tetragonal Pt4Cu3Sn (I4/mmm, no. 139), neutral Cu monovacancy (next to 4 Cu and 8 Pt), periodic cell with 32 atoms by BEEF-vdW → density of electronic states g(E) within roughly 0.4 eV on either side of the Fermi level 0.396 states/eV per atom
hexagonal scandium monotelluride (P6_3/mmc, no. 194), (11-20)-oriented surface, t_film = 4.1 Å by DFT-r2SCAN → density of electronic states g(E) within roughly 0.4 eV on either side of the Fermi level 0.806 states/eV per atom
trigonal Mg6RhIn2 (P31m, no. 157) by DFT-PBEsol (remark: doubtful) → density of electronic states g(E) within roughly 0.4 eV on either side of the Fermi level 0.377 states/eV per atom
cubic Ca6Mg2N (Fm-3m, no. 225), neutral Ca interstitial, periodic cell with 36 atoms by r²SCAN+D4 → density of electronic states g(E) within roughly 0.4 eV on either side of the Fermi level 0.730 states/eV per atom
CuAlGe (F-43m) by rSCAN → density of electronic states g(E) within roughly 0.4 eV on either side of the Fermi level 0.233 states/eV per atom
cubic CaMg2La (Fm-3m, no. 225) by AM05 → density of electronic states g(E) within roughly 0.4 eV on either side of the Fermi level 0.943 states/eV per atom
cubic Y2AuZn (Fm-3m, no. 225) by SG4 → density of electronic states g(E) within roughly 0.4 eV on either side of the Fermi level 0.763 states/eV per atom
WNiAl2 (Fm-3m), Mn substituting for Ni, 25% Mn by DFT (LDA) → density of electronic states g(E) within roughly 0.4 eV on either side of the Fermi level 0.815 states/eV per atom, near-E_F spin polarization 0.21 %, maximum site-projected spin moment 2.408 Bohr magnetons
tetragonal Ba4Sr3CaBi4 (I-42m, no. 121) by DFT-HSE06 → density of electronic states g(E) within roughly 0.4 eV on either side of the Fermi level 0.961 states/eV per atom, highest phonon frequency at q = 0 for the cell used in the calculation 148.5 cm⁻¹
monoclinic NbW3S3Se5 (Pm, no. 6), As dopant on a S site (site 2 of 3), 1 out of 6 by mTASK → density of electronic states g(E) within roughly 0.4 eV on either side of the Fermi level 0.325 states/eV per atom
tetragonal La5PSe4 (I4/mmm, no. 139), neutral Se interstitial, periodic cell with 30 atoms by DFT-PBEsol → density of electronic states g(E) within roughly 0.4 eV on either side of the Fermi level 0.522 states/eV per atom
Rh4Co (C2/m) by DFT-HSE06 → density of electronic states g(E) within roughly 0.4 eV on either side of the Fermi level 0.763 states/eV per atom, near-E_F spin polarization 1.71 %, maximum site-projected spin moment 2.401 Bohr magnetons